DFT results

formula; system; method; remark; mean adsorption energy per F atom (F taken from gaseous HF minus ½ H2, negative if exothermic) [eV]
layer of F atoms adsorbed on the Pt(111) surface; F coverage of 4.2 atoms/nm²; r2SCAN+rVV10 on rescaled rev-vdW-DF2 geometries; the same calculation in rev-vdW-DF2 missed its lab check on pure metals; 0.68